Computed values

Q: What does ωB97M-V//ωB97X-D3(BJ) give for gaseous TaCl3Br2 (name: dibromotrichlorotantalum) (remark: not checked against measurements)?
A: The vertical ionization energy is 10.71 eV, the adiabatic ionization energy (the cation is rearranged) is 9.50 eV, the vertical electron affinity is 2.55 eV, the adiabatic electron affinity is 2.85 eV and the anion vertical detachment energy is 3.10 eV.

Q: What does r²SCAN+rVV10 give for wurtzite AlN alloyed with Ca and Hf at 8.33% and 8.33% of the cation sites, respectively ((0001) film at +1% biaxial strain, one quasi-random Al40Ca4Hf4N48 cell) (remark: not checked against measurements)?
A: The longitudinal sound speed along c at open circuit is 8.73 km/s.

Q: What does harmonic transition-state theory on RPBE//rev-vdW-DF2 give for CHNH(ads) → CH(ads) + NH(ads) on Si-terminated t-WSi2(112) (remark: the surface itself rearranges)?
A: The log10 of the forward rate constant in s⁻¹ (200 °C) is 3.0, the log10 of the forward rate constant in s⁻¹ (300 °C) is 4.7, the log10 of the forward rate constant in s⁻¹ (400 °C) is 5.9 and the log10 of the backward rate constant in s⁻¹ (300 °C, per site at unit coverages) is -3.7.

Task: estimate the PBE0-D3(BJ)/SMD//B3LYP-D4 result for the aqueous reaction H2O + Y(OH)2(OY(OH)2(H2O))(H2O) → Y(OH)3(H2O) + Y(OH)3(H2O) (undissociated molecules at 1 mol/L in pure water, no explicit solvent) (remark: checked against only a few measurements).
Answer: Gibbs energy of reaction at 25 °C 48.7 kJ/mol

Task: estimate the r²SCAN + spin-orbit coupling + Boltzmann transport with a constant relaxation time result for Cu2HgSnTe4 in I-42m (r2SCAN structure) (remark: the same calculation in r2SCAN missed its lab check on Hall coefficients for a constant mean free path; without dispersion, so weakly bound layers or chains may lie too far apart; its Fermi surface is small, so slight doping could change this greatly; it has a gap, or nearly one, in some functional, so may be no metal).
Answer: ordinary weak-field Hall coefficient at 295 K (negative if electron-like) (field along a) -611 ×10⁻¹⁰ m³/C, ordinary weak-field Hall coefficient at 295 K (negative if electron-like) (field along c) -760 ×10⁻¹⁰ m³/C and ordinary weak-field Hall coefficient at 295 K (negative if electron-like) (averaged over directions) -661 ×10⁻¹⁰ m³/C

Task: estimate the harmonic transition-state theory on r²SCAN+rVV10//rev-vdW-DF2 result for the reaction CCC(C)CCHCO* → CHCC(C)CC* + CO* on Ru(10-11) (remark: the same calculation in rev-vdW-DF2 missed its lab check on barriers).
Answer: log10 of the forward rate constant in s⁻¹ (200 °C) 6.3, log10 of the forward rate constant in s⁻¹ (300 °C) 7.6, log10 of the forward rate constant in s⁻¹ (400 °C) 8.6 and log10 of the backward rate constant in s⁻¹ (300 °C, per site at unit coverages) -0.5

Task: estimate the rev-vdW-DF2 result for CF3 adsorbed on Rh(111) already carrying 4.0 I adatoms per square nanometre (1.01 nm² cell).
Answer: shortest bond from adsorbate C to surface Rh 2.03 Å and F-C bond length within the adsorbate 1.38 Å

Q: What does r2SCAN give for the Σ11 (113)[1-10] symmetric tilt grain boundary in diamond-cubic Si (remark: not checked against measurements)?
A: The grain boundary energy is 0.454 J/m² and the excess volume per area is 0.49 Å.

Q: What does LDA give for rutile TiO2 ((111) film clamped to the lattice of WO2, space group C2/c) (remark: not checked against measurements)?
A: The calculated band gap is 2.08 eV.

Task: estimate the B2GP-PLYP-D3(BJ)//ωB97X-D3(BJ) result for the gas-phase dissociative electron attachment e⁻ + InH2(OiPr) → InH2⁻ + OiPr (remark: not checked against measurements).
Answer: thermochemical threshold energy at 0 K 2.16 eV

Q: What does r²SCAN on r²SCAN+rVV10 geometries give for a surface W atom (bonded to 10 W, and to Mo and Cl of the adsorbate; level with the adsorbate-free surface's top heavy atom; one of 2 alike) beside the adsorbed product of the step MoCl3* → MoCl2* + Cl* (earlier: MoCl5 dissociates at its bond to Cl, then the fragment gives Cl to the face) on pristine tungsten (110) substrate (coverage 0.88 per nm²) (remark: one Cl had left the Mo atom beforehand, which the equation doesn't show; the product may have lower forms)?
A: The Bader charge of W (ground state) is 0.19 e, the Bader charge of W (with the core hole, counting its charge) is -0.41 e and the range of the initial-state W 4f7/2 shifts over the like atoms (highest less lowest) is 0.15 eV.

Q: What does r²SCAN with semicore states give for a Zn atom (bonded to 4 O at 1.92 to 2.08 Å) in amorphous In-Ga-Zn oxide (In:Ga:Zn = 1:1:4) (defect-free, quenched sample 4) (remark: such values missed their lab check; a learned potential made the glass)?
A: The quadrupole coupling C_Q of ⁶⁷Zn is 21.0 MHz.

Q: What does r²SCAN molecular dynamics give for one impact of a neutral 25 eV Ar atom on a-Si3N4 with F and NH (rearranged structure) (incident along the normal, aimed at a point 0.1 Å from the middle of the widest gap between the top atoms, on a line that passes 0.24 Å from H 1.7 Å below the top and 0.37 Å from N 2.5 Å below the top, slab at 0 K, depths below the host's highest atom, negative above it) (remark: the total energy wasn't well conserved; one trajectory, not a mean; a learned potential made the glass)?
A: The kinetic energy of the slab (at 264.9 fs) is 6.88 eV.

Q: What does HSE06 on r²SCAN geometries give for 3C-SiC (F-43m) containing 1.8×10²¹ cm⁻³ of substitutional Ge_C (3.7% of the C sublattice) (periodic array of neutral dopants, at the undoped r2SCAN lattice, no spin-orbit coupling) (remark: not checked against measurements; the valence band edge is ill-defined)?
A: The calculated mean energy of the Ge p level in the gap (above the valence band edge) is 0.59 eV, the calculated bottom of the Ge p level in the gap (above the valence band edge) is 0.43 eV, the calculated top of the Ge p level in the gap (above the valence band edge) is 0.84 eV, the filling of the Ge p level in the gap is 100 % and the share on Ge of the Ge p level in the gap is 27 %.

Task: estimate the RPBE//rev-vdW-DF2 result for the reaction AlFI2* → AlFI* + I* on Al-terminated γ-TiAl(110).
Answer: activation barrier from the adsorbed reactant 0.17 eV and energy of the transition state relative to the gas-phase reactant -1.34 eV

Q: What does RPBE//rev-vdW-DF2 give for CH3CH2CH3* → CH3CHCH3* + H* on Co/Si-terminated CoSi(100)?
A: The energy of the transition state relative to the gas-phase reactant is 1.05 eV.

Task: estimate the harmonic transition-state theory on r²SCAN+rVV10//rev-vdW-DF2 result for the reaction AlI* → Al* + I* on Al-terminated Al3Ta(110) (remark: the same calculation in rev-vdW-DF2 missed its lab check on barriers; the surface itself rearranges; the saddle has no imaginary mode on a rigid slab).
Answer: log10 of the forward rate constant in s⁻¹ (200 °C) 11.9, log10 of the forward rate constant in s⁻¹ (300 °C) 12.0 and log10 of the forward rate constant in s⁻¹ (400 °C) 12.2

Task: estimate the PBE0-D3(BJ)//ωB97X-D3(BJ) result for gaseous TiO(OH) (name: hydroxooxotitanium) (remark: not checked against measurements; a ground state's spin is unsure).
Answer: adiabatic electron affinity 1.17 eV

Q: What does ωB97M-V/C-PCM//B3LYP-D4 with no outer waters give for the aqueous complexation reaction [Ru(H2O)6]³⁺ + C6H12NO4⁻ = [Ru(C6H12NO4)(H2O)2]²⁺ + 4 H2O (ligand, in any protonation state: bicinate) (remark: the same calculation in ωB97M-V/SMD missed its lab check)?
A: The log10 of the binding constant at 25 °C is 39.5.

Q: What does RPBE + transition-state theory with r²SCAN vibrations give for a vacant Ta site on the Si–Ta-terminated (11-20) surface of TaSi2 in the C40 structure (ideal cut, lowest-energy termination) (remark: the same calculation in r2SCAN missed its lab check on pure metals' adatoms; a lower path may exist; a lower form of the defect may exist; this ideal face wouldn't be stable in equilibrium)?
A: The log10 of the defect's own diffusion coefficient in cm²/s at 300 °C (along [001]) is -31.5.

Task: estimate the harmonic transition-state theory on optB88-vdW//rev-vdW-DF2 result for the surface reaction SiClOC(CH3)(CHC(CH3)(O))(ads) → acac(ads) + SiCl(ads) on CoSi2(111) with Si termination (acac: acetylacetonate) (remark: the same calculation in rev-vdW-DF2 missed its lab check on barriers).
Answer: log10 of the forward rate constant in s⁻¹ (200 °C) 2.6, log10 of the forward rate constant in s⁻¹ (300 °C) 4.4, log10 of the forward rate constant in s⁻¹ (400 °C) 5.8 and log10 of the backward rate constant in s⁻¹ (300 °C, per site at unit coverages) 6.7

Task: estimate the r²SCAN+rVV10 + spin-orbit coupling result for Pt vacancy in freestanding monolayer 1T-PtSe2 (remark: such values missed their lab check).
Answer: transition level above valence band (0/-1) 1.19 eV, transition level below conduction band (0/-1) 0.21 eV and transition level relative to the vacuum level (0/-1) -4.56 eV

Task: estimate the HSE06 result for a substitutional fluorine impurity (F_O) in an amorphous oxide of In and Ga in the atomic ratio 2:1 (at an O site originally bonded to In at 2.16 Å, In at 2.17 Å, In at 2.25 Å, In at 2.30 Å, Fermi level at the conduction band minimum, against ½F2 and ½O2) (remark: a learned potential made the glass; not checked against measurements; one site in one model; may include the glass's own relaxation).
Answer: formation energy (charge +1) -1.26 eV

Task: estimate the scalar-relativistic Hartree-Fock result for an isolated pair of neutral Cl and Zr atoms (lowest electronic state found, head-on collision, by centre-of-mass energy) (remark: not checked against measurements).
Answer: distance of closest approach (at 1000 eV) 0.541 Å and distance of closest approach (at 3000 eV) 0.3692 Å